DFT results

1. α-cristobalite SiO2(101) with 4.9 single silanols per nm², band of the bend of OH bonded to Si (mixed with the Si-O stretch of OH bonded to Si; motion of the slab's own bonds; one mode per cell) at the reacting site after the step Hf-O-H* + SiMe3(NMe2) → Hf-O-SiMe3* + HNMe2 (earlier: HfCl4 binds at O-H and loses Cl as HCl, then H2O replaces the grafted group's Cl with OH, releasing HCl (three times)), 1.6 nm² cell: PBEsol (remark: not checked against measurements; another conformer than in r2SCAN+rVV10; a dipole slope is far from the other methods'; the product may have lower forms; rough, from few k-points) total in-plane IR intensity per cell (both components added) 60 km/mol